[DFT-r2SCAN] BiAlK (C2/c, monoclinic): ρ_calc = 4.34 g/cm³, decomposition energy (negative if stable) = 72 meV atom⁻¹, cohesive energy = 2.53 eV/atom, D(EF) = 0.17 per eV per atom
[DFT-r2SCAN] GaFe (P6_3/mmc, hexagonal): maximum on-site magnetic moment = 2.75 μB, magnetisation μ0M = 0.00 T, magnitude of the spin polarisation P at the Fermi energy = 0.00 %, energy gain of the FM state over the most stable alternative spin configuration = -49 meV per magnetic atom
[DFT-r2SCAN] GaMoSc2 (Fm-3m, cubic): average volume per atom = 18.3 Å³/atom
[DFT-r2SCAN] GaCrGe (P4/nmm, tetragonal): net spin moment = 0.88 μ_B/atom
[r2SCAN+U+rVV10] Co2MgSi4O10F2 (P1, triclinic): average volume per atom = 11.7 Å³/atom
[r2SCAN+rVV10] Hg3Cd4Te6I2 (P3m1), (21-30) surface: surface energy per unit area = 0.30 J m-2
[DFT-r2SCAN] TiBa2SiP4 (Fddd, orthorhombic): ρ_calc = 3.75 g/cm³, decomposition energy (negative if stable) = 48 meV atom⁻¹, cohesive energy = 4.42 eV/atom
[DFT-r2SCAN] CuAsF6 (R-3, rhombohedral): formation energy per atom = -2.02 eV/atom
[DFT-HSE06] RhAlGaFeO6 (P3m1, trigonal): calculated minimum direct band gap = 2.13 eV, ρ_calc = 5.78 g/cm³, decomposition energy (negative if stable) = 75 meV atom⁻¹
[DFT-r2SCAN] Li7O3 (P2/m, monoclinic): formation energy per atom = -1.76 eV/atom
[r2SCAN+rVV10] MoSn3O6 (P2_1/c, monoclinic): ρ_calc = 6.20 g/cm³, decomposition energy (negative if stable) = 25 meV atom⁻¹, cohesive energy = 5.14 eV/atom, D(EF) = 0.06 per eV per atom
[AFQMC on cohesion (against r2SCAN)] CaLi4SeI4 (P3m1, trigonal): AFQMC correction to the cohesive energy = 0.10 eV/atom
[DFT-HSE06] CuSr4O5 (Cmcm, orthorhombic): net spin moment = 0.00 μ_B/atom
[the relaxation of a second structure type (r2SCAN+rVV10)] HgCuPo2 (R-3m, rhombohedral): DFT Eg(chalcopyrite) − Eg(original phase) = 0.00 eV, ΔV/V0 (original phase → chalcopyrite) = 22.9 %
[r2SCAN+rVV10] TiGaBiS5 (Pnma, orthorhombic): net spin moment = 0.00 μ_B/atom
[r2SCAN+U] Mn4GaGeW2O12 (P-1): net spin moment = 0.00 μ_B/atom
[DFT-r2SCAN] HfCu4O4 (P2/c, monoclinic): calculated bandgap energy = 1.62 eV
[DFT-r2SCAN] (102) Mn3MoSm2Ge4 surface (Pm, monoclinic): surface energy per unit area = 0.97 J m-2
[r2SCAN+U] TiHf2O5 (P1, triclinic): net spin moment = 0.25 μ_B/atom
[HSE06, with r2SCAN's spin-orbit correction] Sn3Mg5Ge2P10 (Pna2_1, orthorhombic): calculated bandgap of the PV cell absorber = 2.15 eV
[DFT-r2SCAN] (10-1) BiK3O4 surface (P2/c, monoclinic): surface energy per unit area = 0.36 J m-2
[r2SCAN+U+rVV10] Fe12CsSi16O48 (P1, triclinic): modulus of rigidity (G) = 29 GPa, elastic modulus = 75 GPa
[the learned potential PET-MAD, at its own relaxed structure and not DFT's] Cu6P (P4/mmm, tetragonal): equilibrium volume predicted by a machine-learned interatomic potential = 12.34 Å³/atom, formation energy from a machine learning potential at its own optimized geometries = 0.003 eV/atom, MLIP energy above competing phases (MLIP-relaxed structures) = 47 meV atom⁻¹
[DFT-HSE06] Rb2TlBi2F10 (Pmmm): calculated minimum direct band gap = 3.48 eV, calculated energy gap including spin-orbit interaction = 3.12 eV
[DFT-r2SCAN] AlTiGeF9 (F23): calculated minimum direct band gap = 5.11 eV
[DFT-r2SCAN] MoN4 (P312, trigonal): formation energy per atom = 0.16 eV/atom
[r2SCAN+U] MgTi3O4 (P-31m): maximum on-site magnetic moment = 0.83 μB, magnetisation μ0M = 0.00 T
[DFT-PBEsol] ZnPt3Ni8 (P4/mmm, tetragonal): ρ_calc = 13.10 g/cm³, D(EF) = 1.48 per eV per atom
[DFT-r2SCAN] Sn8Ti3 (Pmmm, orthorhombic): formation energy per atom = -0.18 eV/atom
[DFT-r2SCAN] PbMn2As2 (I4/mmm, tetragonal): magnetisation μ_0M computed with the r²SCAN functional = 0.00 T
[r2SCAN+rVV10] Mn4Fe3Sb3 (P-3m1): formation energy per atom = -0.08 eV/atom
[r2SCAN+rVV10] VCu2Bi (P4/mmm): average volume per atom = 16.5 Å³/atom